| Crystal | Case | Theory | Remark | Surface reaction barrier starting from the adsorbed state [eV] | Transition-state energy relative to the separated reactants [eV] |
|---|---|---|---|---|---|
| TiN(111), with a full layer of NH in the places of the next N | reaction N-H* + Hf(NEtMe)4 → N-Hf(NEtMe)3* + HNEtMe (Hf(NEtMe)4 = tetrakis(ethylmethylamido)hafnium), 1.47 nm² cell | rev-vdW-DF2//r2SCAN+rVV10 | r2SCAN+rVV10 missed its lab check on barriers; from a constrained structure, not a true saddle | 1.13 | 0.29 |
| HfO2 (amorphous, 6.7 surface F per nm²) | reaction Ru(dmbd)(CO)3 → Ru(dmbd)(CO)2* + CO (Ru(dmbd)(CO)3 = tricarbonyl(2,3-dimethylbutadiene)ruthenium), lateral cell area: 1.19 nm² | r2SCAN+rVV10 | this method missed its lab check on barriers; one patch of a glass that a learned potential made; the slab has a lower form | 1.30 | 0.09 |
| SiO2 (amorphous, dried, strained exposed Si, 1.4 free OH/nm²) | reaction RuCp2 → Ru(C5H5)* + C5H5* (opening one of the surface's Si-O bonds; RuCp2 = bis(cyclopentadienyl)ruthenium), lateral cell area: 1.45 nm² | optB88-vdW//r2SCAN+rVV10 | r2SCAN+rVV10 missed its lab check on barriers; an unconfirmed saddle; one patch of a glass that a learned potential made; the slab has a lower form | 0.98 | 0.04 |